Simulation summary

Calculations on GaB3N2As2 (Pmm2) with rev-vdW-DF2 yield a unit cell dimension a of 3.172 Å, a cell parameter along the b axis of 6.385 Å, a lattice parameter c of 5.514 Å, a mass per unit volume of 4.164 g cm⁻³, an avg. NN distance rNN of 1.639 Å and a minimum distance from Ga to its nearest neighbors of 1.811 Å.